Computed values

- ruthenium boride Ru7B3 (P63mc): r2SCAN meta-GGA first-neighbor distance r(Ru–B) 2.12 Å
- (11-20)-oriented ZnAlPS surface (R3m), terminated by ZnAlPS over ZnAlPS: r2SCAN meta-GGA vertical relaxation of surface aluminum (negative towards the centre of the slab) -0.44 Å, vertical relaxation of surface sulfur (negative towards the centre of the slab) 0.03 Å, vertical relaxation of surface zinc (negative towards the centre of the slab) -0.45 Å, vertical relaxation of surface phosphorus (negative towards the centre of the slab) 0.23 Å
- magnesium zinc selenide MgZnSe2 (Pmn21), point defect v_Mg: r2SCAN+rVV10 with HSE06 band edges 300 K emission peak width (FWHM) for capture of a CBM electron by the -1 charge state 0.35 eV
- Mn2TeSe3 (Pm): r2SCAN+rVV10 net magnetization 1.02 μB/atom
- titanium oxide Ti3O5 (P2/c), (100) surface plane, terminated by O over Ti and O, from the bulk band edges: r2SCAN+U ionisation energy 4.16 eV
- barium oxide BaO3 (Aea2), (010) surface plane, terminated by O over BaO: r2SCAN meta-GGA vertical relaxation of surface oxygen (negative towards the centre of the slab) -0.11 Å
- manganese iron germanide MnFeGe (P-3m1), dilute Se impurity: r2SCAN meta-GGA (remark: it replaces Ge; with a chemical potential of -0.2 eV for the replaced atom) solution energy relative to the elemental solute 0.40 eV
- (10-11)-oriented La2Si3O9 surface (P63/m), terminated by SiO over O: r2SCAN meta-GGA calculated band gap at the surface 4.25 eV